We ran ωB97M-V/SMD//B3LYP-D4 on the wet-etch step in which aqueous H2F3⁻ breaks the Si-O bond of the SiO2 cluster model Si(OH)F2-OSiH3 (3 further explicit waters, etchant at 1 mol/L, an alternative to the lowest path found, associative path) (remark: this method missed its lab check) and found that its largest free energy barrier at 25 °C measured from the reactants or any preceding minimum is 28.3 kJ/mol.

We ran LC-ωPBE-D3(BJ)/SMD//B3LYP-D4 on the HF-promoted aqueous hydrolysis of SiCl(OH)2-Cl at the Si-Cl bond (3 further explicit waters, etchant at 1 mol/L, associative path) (remark: this method missed its lab check) and found that its largest free energy barrier at 25 °C measured from the reactants or any preceding minimum is 51.4 kJ/mol and its log10 of the reaction rate per bond in 1/s from the Eyring equation at 25 °C with 1 M etchant is 3.8.